Computed values

- hexagonal intermetallic CaMg6La (P-6m2): LDA density of states within about 0.2 eV of the Fermi level 0.815 states/eV per atom
- hexagonal tin telluride (P63mc): vdW-DF3-opt2 density of states within about 0.2 eV of the Fermi level 0.058 states/eV per atom
- TaV2C2 (R-3m): r2SCAN density of states within about 0.2 eV of the Fermi level 0.499 states/eV per atom
- tetragonal strontium niobium oxide (Sr2NbO4) (I4/mmm), at a pressure of 10 GPa: TM density of states within about 0.2 eV of the Fermi level 0.382 states/eV per atom